Calculated properties

formula & space group & case & theory & remark & substitution energy [eV] \\
\hline
TaS2 & - & Bi substituting for Ta in a sheet, under +4% of biaxial strain in its plane, 1 in 12 & PBE & - & 2.6 \\
Ga$_4$AsPSb$_2$ & Pm & Se replacing P, 1/4 substitution & r²SCAN+D4 & doubtful: it includes the strain energy of another functional's geometry & 0.5 \\
ScNbSi$_4$ & I4/mmm & W replacing Nb, 1/4 substitution & PBEsol & - & 1.5 \\
YPt5 & P6/mmm & Sc substituting for Y, 1 in 6 & MACE-MPA-0 (machine-learned potential) & - & 1.1 \\
CsCl-type IrAl & - & Si replacing Al, 1/16 substitution & MACE-MPA-0 (machine-learned potential) & - & 1.1 \\
Ga$_2$PAs & C2 & Ge replacing P (site 3 of 3), 1/9 substitution & PBE & doubtful & 1.4 \\
Al$_4$TeSe$_2$S & P3m1 & Ge replacing Al (site 4 of 4), ε$_{biaxial}$ = +0.75%, strain plane (0001) in the ordered-cell basis, doping level 1/16 & PBE+D3(BJ) & - & 1.6 \\
A-type Y2O3 & P-3m1 & La substituting for Y, 1 in 18 & optB86b-vdW & doubtful: it includes the strain energy of another functional's geometry & 0.5 \\
Cu$_2$FeGeS$_4$ & Fmm2 & In replacing Fe, 1/4 substitution & PBE & - & 0.0 \\
epsilon-indium(II) selenide & - & Pb replacing In (site 2 of 2), 1/16 substitution & PBE+D3(BJ) & - & 1.1 \\
CuAl3 & P-3m1 & Ga substituting for Al (next to 9 Al and 3 Cu), 1 in 27 & LDA & doubtful: it includes the strain energy of another functional's geometry & 0.1 \\
Ga$_2$AlP$_3$ & P3m1 & Ge replacing Ga (site 1 of 2), 1/8 substitution & SevenNet-0 (machine-learned potential) & - & 0.8 \\
Ta$_2$O$_5$ (ditantalum pentoxide) & Cmmm & Ge replacing Ta, doped at 1 in 12, biaxially strained by +0.8% in the (001) plane & optB88-vdW & doubtful: it includes the strain energy of another functional's geometry & 6.8 \\
KMgScN$_2$ & P-4m2 & In replacing Mg, 1/8 substitution & LDA & doubtful: it includes the strain energy of another functional's geometry & 2.7 \\
CsKF2 & P4/mmm & Tl substituting for Cs, 1 in 8 & LDA & doubtful: it includes the strain energy of another functional's geometry & 2.2 \\
HfZrN$_2$ & P4/mmm & Ta replacing Zr, doped at 1 in 8, biaxially strained by -0.8% in the (001) plane & PBEsol & - & 1.7 \\